DFT results

Compound, Space group, System, Method, Remark, Result, measured
β-silicon triboride, -, -, r2SCAN, -, energy above the convex hull 0.0 meV per atom; atomisation energy per atom 5.85 eV atom⁻¹; crystal density 2.47 g/cm^3, density 2.52 g/cm³ (orthorhombic)
Nb2Ru3Ge2, R3m, at 600 K, r2SCAN, -, a-axis phonon thermal conductivity κ_ph 7.0 W/mK; lattice thermal conductivity along [010] 7.0 W/mK; lattice thermal conductivity κ_l in the c direction 5.8 W/mK, -
triclinic O₃₂VZr₁₅, P1, -, r²SCAN+U and HSE06, -, static relative permittivity 20, -
monoclinic strontium pyroniobate (Sr₂Nb₂O₇), C2/m, -, r2SCAN, -, "ω_LO,max 898 cm^-1", -
orthorhombic lithium dihydrogen phosphite (LiH₂PO₃), Pna2₁, -, r2SCAN, -, rms displacement u_rms of Li along [100] at T = 298 K 0.122 Å; square root of the b-axis mean-square displacement of Li at 298 K 0.144 Å; rms displacement of Li along c at 298 K 0.134 Å; rms displacement u_rms of H along [100] at T = 298 K 0.191 Å; square root of the b-axis mean-square displacement of H at 298 K 0.164 Å; rms displacement of H along c at 298 K 0.188 Å, -
triclinic CaCu₆La₄S₁₀, P1̄, -, r²SCAN+SOC, -, "Seebeck coefficient α (undoped, direction of maximum σ, T = 900 K) 592 uV/K; intrinsic Seebeck coefficient along the second most conductive axis at 900 K -25 uV/K; Seebeck coefficient S of the undoped material at 900 K along the principal axis of lowest conductivity 423 uV/K", -
trigonal Ba₂CrSe₆Ti, P3̄m1, -, r²SCAN+rVV10, -, upper limit of the phonon spectrum 275 cm^-1, -
triclinic Al₂CaN₆Si₂Sr, P1, -, r2SCAN, signs depend on the cell's orientation, ionic contribution to the clamped EO tensor element r11 -0.74 pm/V; ionic contribution to the clamped EO tensor element r13 -0.30 pm/V; ionic contribution to the clamped EO tensor element r31 -0.58 pm/V; ionic contribution to the clamped EO tensor element r51 -0.18 pm/V; ionic contribution to the clamped EO tensor element r53 -0.53 pm/V; ionic contribution to the clamped EO tensor element r52 -0.32 pm/V, -
orthorhombic LuO₁₂Y₇, I2₁2₁2₁, at 300 K, r2SCAN, -, median free path of the heat carriers 140 nm; median phonon group velocity (heat-carrying modes) 3.3 km/s; median τ_ph (heat carriers) 34 ps, -
Sc3PbC, Pm-3m, -, r2SCAN, -, phonon free energy F_ph(50 K) 45 meV per atom; phonon free energy F_ph(100 K) 42 meV per atom; phonon free energy F_ph(200 K) 28 meV per atom; phonon free energy F_ph(298 K) 4 meV per atom; phonon free energy F_ph(600 K) -109 meV per atom; phonon free energy F_ph(1000 K) -317 meV per atom, -
Mg4CdSe5, P3m1, -, r²SCAN+rVV10, -, NN Mg–Se separation 2.57 Å; NN Cd–Se separation 2.62 Å, -
orthorhombic MgN₂Ti, Pnma, at 300 K, r2SCAN, -, "median phonon group velocity (heat-carrying modes, κ_max direction) 5.0 km/s; median lifetime of heat-carrying phonons along the direction of highest thermal conductivity 14 ps", -
GaAl2VO6, R3, -, r²SCAN+U, -, "spontaneous electric polarisation (P_s) 124 μC cm⁻²; barrier height for polarisation switching, upper bound 262 meV per atom", -
triclinic MgMnO₅Si, P1̄, at 300 K, r²SCAN+U, -, κ_L along a in a single 100 nm grain 3.5 W/mK; lattice thermal conductivity κ_L of an individual 100 nm crystallite along the b axis 3.0 W/mK; lattice thermal conductivity along the c axis within a single 100 nm grain 2.7 W/mK, -
hexagonal lanthanum(III) chloride, -, -, r²SCAN+rVV10, -, La RMS displacement per axis at 0 K 0.037 Å; Cl RMS displacement per axis at 0 K 0.056 Å, -
LiSO3Cl, C2/m, -, r²SCAN+rVV10, -, average phonon frequency of the Li atoms 388 cm^-1; average phonon frequency of the S atoms 641 cm^-1; average phonon frequency of the Cl atoms 173 cm^-1; average phonon frequency of the O atoms 503 cm^-1, -
tetragonal AgCuF₂S₂Sr₂, P4̄m2, -, r2SCAN, -, mean optical dielectric constant 4.75, -
Ga2TeSeS, Cc, at 300 K, r²SCAN+rVV10, -, phonon frequency below which 50% of the heat is carried for a grain size of 100 nm 45 cm^-1; phonon frequency below which 90% of the heat is carried for a grain size of 100 nm 87 cm^-1, -
monoclinic LaN₃Ta, Cm, -, r2SCAN, -, Fröhlich polaron constant α of conduction electrons 1.11; e⁻ polaron binding energy 77 meV; effective mass of the electron polaron 1.0 m_0; average LO phonon energy 68 meV, -
orthorhombic neodymium oxytungstate (Nd₂WO₆), P2₁2₁2₁, -, r2SCAN, -, phonon free energy F_ph(50 K) 63 meV per atom; phonon free energy F_ph(100 K) 61 meV per atom; phonon free energy F_ph(200 K) 50 meV per atom; phonon free energy F_ph(298 K) 32 meV per atom; phonon free energy F_ph(600 K) -62 meV per atom; phonon free energy F_ph(1000 K) -242 meV per atom, -
double perovskite Ca₂MgO₆Te, -, at 300 K, r2SCAN, -, "lattice contribution to the thermal conductivity 6.3 W/mK; phonon thermal conductivity of the isotopically pure crystal 6.3 W/mK; phonon thermal conductivity for a grain size of 100 nm 4.4 W/mK; lattice thermal diffusivity α_L 2.3 mm²/s; ρc_v 2.70 MJ/(m³ K); anharmonic linewidth/frequency (heat-capacity-weighted, %) 1.8", -
tetragonal BaCrLaO₄, I4mm, -, r²SCAN+U and HSE06, -, maximum longitudinal piezoelectric stress coefficient 0.79 C/m2; maximum longitudinal piezoelectric strain coefficient 5.7 pC/N; largest piezoelectric shear constant d 14.4 pC/N; magnitude of the hydrostatic piezoelectric strain constant 0.9 pC/N; effective g_33 along the optimum direction 25.9 mV m/N; maximum thickness-mode electromechanical coupling coefficient k_t² 1.2 %, -
M-niobia, -, electron transport, HSE06+SOC, -, 300 K Seebeck coefficient when doped to 1e+18 carriers per cubic centimeter -416 uV/K; 300 K Seebeck coefficient when doped to 1e+19 carriers per cubic centimeter -224 uV/K; 300 K Seebeck coefficient when doped to 1e+20 carriers per cubic centimeter -72 uV/K, -
orthorhombic BCrMgO₄, Pnma, at 300 K, r²SCAN+U, -, frequency ω at which the normalized cumulative κ_L reaches 50% 115 cm^-1; frequency ω at which the normalized cumulative κ_L reaches 90% 234 cm^-1, -
σ-AlTa₂, P4₂/mnm, at 300 K, r2SCAN, -, median free path of the heat carriers 120 nm; median phonon group velocity (heat-carrying modes) 2.4 km/s; median τ_ph (heat carriers) 53 ps, -
orthorhombic AsPSnZn, I2₁2₁2₁, -, r2SCAN, signs depend on the cell's orientation, second-order NLO tensor element d14 139 pm/V, -
tetragonal BeGeSb₂, I4̄2d, hole transport, r²SCAN+SOC, "The undoped crystal's own electrons and holes change the coefficient by 10 μV/K or more up to 10¹⁹ per cm³ at 300 K, up to 10¹⁹ at 600 K and up to 10²⁰ at 900 K, and the second set's often at heavier doping and lower temperature too. Those values hang on the gap, and on giving electrons and holes the same relaxation time. r2SCAN usually makes a gap too narrow. HSE06 gives these bands a gap of 0.36 eV", 900 K Seebeck coefficient when doped to 1e+18 carriers per cubic centimeter 26 uV/K; 900 K Seebeck coefficient when doped to 1e+19 carriers per cubic centimeter 51 uV/K; 900 K Seebeck coefficient when doped to 1e+20 carriers per cubic centimeter 143 uV/K, -
rhombohedral O₈Sr₃Ta₂, R3̄m, electron transport, r²SCAN+SOC, -, 600 K Seebeck coefficient when doped to 1e+18 carriers per cubic centimeter -479 uV/K; 600 K Seebeck coefficient when doped to 1e+19 carriers per cubic centimeter -284 uV/K; 600 K Seebeck coefficient when doped to 1e+20 carriers per cubic centimeter -114 uV/K, -
orthorhombic aluminum thiophosphate (AlPS₄), P222, hole transport, HSE06+SOC, -, maximum S²σ/τ at 300 K 5.0 ×10¹⁰ W/(m K² s); maximum S²σ/τ at 600 K 11 ×10¹⁰ W/(m K² s); maximum S²σ/τ at 900 K 15 ×10¹⁰ W/(m K² s), -
hexagonal CaCuSb, P6₃/mmc, electron transport, HSE06+SOC, -, 900 K Seebeck coefficient when doped to 1e+18 carriers per cubic centimeter -6 uV/K; 900 K Seebeck coefficient when doped to 1e+19 carriers per cubic centimeter -37 uV/K; 900 K Seebeck coefficient when doped to 1e+20 carriers per cubic centimeter -235 uV/K; 900 K Seebeck coefficient when doped to 1e+21 carriers per cubic centimeter -179 uV/K, -
trigonal BaCaMgO₈Si₂Sr, P3m1, hole transport, HSE06+SOC, -, 300 K Seebeck coefficient when doped to 1e+18 carriers per cubic centimeter 776 uV/K; 300 K Seebeck coefficient when doped to 1e+19 carriers per cubic centimeter 577 uV/K; 300 K Seebeck coefficient when doped to 1e+20 carriers per cubic centimeter 380 uV/K; 300 K Seebeck coefficient when doped to 1e+21 carriers per cubic centimeter 188 uV/K, -
orthorhombic IO₉PrV₂, Pbcm, -, r2SCAN, -, average phonon frequency of the Pr atoms 133 cm^-1; average phonon frequency of the V atoms 387 cm^-1; average phonon frequency of the I atoms 204 cm^-1; average phonon frequency of the O atoms 426 cm^-1, -